Simulation summary

Within PBEsol ΔSCF on r2SCAN+rVV10 geometries, a surface Hf atom (bonded to 6 O, and to F of the adsorbate; 1.9 Å below the adsorbate-free surface's top heavy atom) beside intact adsorbed SF6 on hydroxylated monoclinic HfO2(-111), with 2.3 terminal OH and 2.3 bridging OH per nm² (coverage 0.76 per nm²) (remark: its lab check passed, but had no case like this; its calibration, in a metal, may not carry over; less sure for a transition metal in a compound) is found to have a core-level Hf 4f7/2 binding energy (from the vacuum level of the adsorbate-free surface, calibrated to one measured line) of 20.90 eV.